* HF adsorbate on (021)-oriented C49 TiSi2 terminated by its Si plane (lattice constants a < c < b): RPBE//rev-vdW-DF2 (remark: the same calculation in rev-vdW-DF2 missed its lab check) E_ads (negative if bound) -0.08 eV
* In in place of one Rh atom 4.5 Å below the stepped Rh(211) surface: rev-vdW-DF2 (remark: this method missed its lab check on pure metals) E_form(In_Rh) with respect to InH3(g) − 3/2 H2(g) and solid Rh -2.14 eV
* amorphous SiO2 after drying, with exposed, strained Si and a free OH coverage of 1.4 per nm², reaction O-H* + SiHCl3 → O-SiHCl2* + HCl, A = 1.45 nm², P = 10 Pa: transition-state theory on ωB97M-V//r2SCAN+rVV10 (remark: r2SCAN+rVV10 missed its lab check on sticking probabilities; a higher saddle may lie on the way; one patch of a glass that a learned potential made; the slab has a lower form; with estimated vibrations) log10(k/s⁻¹) from the adsorbed state at 250 °C 2.3
* H/Ge(001)-(2×1), H-covered everywhere but the reaction site, reaction Cl* + H* → HCl(g) (recombinative desorption; both atoms leave one Ge atom) with both atoms from the first of two neighbouring top atoms that aren't dimerised (GeH-Cl and GeH-H), 2.56 nm² supercell: HSE06-D3(BJ)//r2SCAN+rVV10 (remark: r2SCAN+rVV10 missed its lab check on barriers) activation energy 2.00 eV, barrier for the back reaction of the adsorbed products 0.74 eV
* a Si vacancy near the interface of SiO2 on Si0.75Ge0.25(001) strained to Si, 8.9 Å into the Si0.75Ge0.25 from interface 2, at a site bonded to 1 Ge + 3 Si: hybrid DFT (HSE06) (remark: one site in one model; this method missed its lab check) isotropic 73Ge hyperfine parameter at the most spin-polarized atom in charge state -1 -132.9 MHz
* structurally distorted (100)-oriented cubic TaN with a bare surface, O atom (in CHO2; bonded to C, and to Ta of the surface; one of 2 alike) of reacted HCOOH (split into CHO2 (on Ta) and H (on N)), adsorbed at a surface density of 0.65 × 10¹⁴ per cm²: RPBE ΔSCF on r2SCAN+rVV10 geometries (remark: not checked against measurements; the thin slab distorts; the surface is metastable, as it has a lower form; the slab is probably too thin, so it may be 0.4 eV off; other products may be lower) O 1s binding energy shift relative to O bonded to C in gas-phase HCOOH (work function of the adsorbate-free surface added) -3.13 eV
* the 180° domain wall on (31-40) in wurtzite AlP, an IDB* with a kink every 3½ cells, whose step moves those kinks, at +3% biaxial strain across the polar axis: DFT-PBEsol (remark: not checked against measurements) σ_DW 174.4 mJ/m², domain-wall motion barrier per unit wall area 93.9 mJ/m², polarization change across the domain wall 172.6 μC cm⁻²
* bare MgO(100) surface, reaction Mg(CF3COO)* + CF3COOH(g) → Mg(CF3COO)2* + H* (on O) at a top Mg atom (originally bonded to 5 O), 1.41 nm² supercell: r2SCAN+rVV10 (remark: not checked against measurements; a state may be metastable) reaction energy ΔE for taking up the ligand -1.15 eV
* β-Si3N4, O interstitial, charge 0, atom: Si with 4 N at 1.74 to 1.87 Å and 1 O at 1.80 Å, 1.8 Å from the defect: HSE06 ΔSCF on r2SCAN geometries (remark: such values missed their lab check; the frozen core may make Si's shifts 10 to 20% too large) binding-energy shift of the Si 2p photoemission peak from its position in the defect-free material 0.38 eV
* O2/MoSi2(110) (tetragonal phase, Mo/Si-terminated): r2SCAN+rVV10//rev-vdW-DF2 (remark: the same calculation in rev-vdW-DF2 missed its lab check; some starts fell apart, so it may be short-lived) E_ads (negative if bound) -2.70 eV, formation energy with H2O(g) and H2(g) as reference states 2.27 eV
* amorphous InGaZnO4 (cooled at 270 K/ps), O atom (bonded to 3 In and 1 Ga; 3.07 Å from the defect) at interstitial H (charge +1; as a hydroxyl; nearest metals Zn at 2.4 Å, In at 2.6 Å, Ga at 2.6 Å, In at 2.8 Å and In at 2.9 Å): LAK on r2SCAN geometries (remark: such values missed their lab check; a learned potential made the glass) ¹⁷O NMR quadrupolar coupling parameter C_Q 2.86 MHz
* amorphous In-Zn oxide (In:Zn = 1:5), O atom (bonded to 1 In and 2 Zn; to 1 In and 3 Zn without the defect; 2.95 Å from the defect) at an O vacancy holding one H (charge +1; as H on metal; the missing O was bonded to 1 In and 3 Zn; nearest metals Zn at 1.9 Å, Zn at 2.0 Å, In at 2.4 Å, Zn at 2.8 Å and Zn at 3.1 Å): LAK on r2SCAN geometries (remark: such values missed their lab check; a learned potential made the glass) ¹⁷O NMR quadrupolar coupling parameter C_Q 3.74 MHz